Simulation summary

formula  space group  case  functional  remark  in-plane (⊥ c) lattice thermal conductivity at 300 K [W m-1 K-1]  lattice thermal conductivity along the c axis at 300 K [W m-1 K-1]
ZnInGaO4 (indium gallium zinc oxide)  R3m, rhombohedral  interstitial B (B_i), modeled as ordered, q = +3 defects at 1E20/cm³, no phonon scattering by electrons or holes  PBEsol (partly with r2SCAN force constants) + T-matrix and Boltzmann transport  the same calculation in r2SCAN missed its lab check on dopants that give free carriers; the defect's scattering is probably a little low; the real, disordered material conducts heat much less well  14.3  9.99